Crystal & Case & Functional & Remark & Result \\
\hline
bare W(110) & ordered monolayer of the phosphonic acid C6H7O3P (R-PO(OH)2 → RPO3H* + ½ H2, R = phenyl) & r2SCAN+rVV10 on rev-vdW-DF2 geometries & this kind of calculation missed its lab check & packing density with the lowest energy per molecule (out of 3.54, 4.04 and 4.72) 4.72 molecules/nm² \\
clean Cu(111) & ordered monolayer of the amine C18H39N (R-NH2 → RNH2*, R = octadecyl) & rev-vdW-DF2 & this kind of calculation missed its lab check & packing density with the lowest energy per molecule (out of 3.64, 4.55 and 5.21) 3.64 molecules/nm² \\
alpha-phase Al2O3 with a clean exposed (0001) plane & ordered monolayer of the alcohol C18H38O (R-OH → RO* + H*, R = octadecyl, H* on a surface anion) & optB88-vdW on rev-vdW-DF2 geometries & this kind of calculation missed its lab check & packing density with the lowest energy per molecule (out of 2.56, 3.41 and 5.11) 3.41 molecules/nm² \\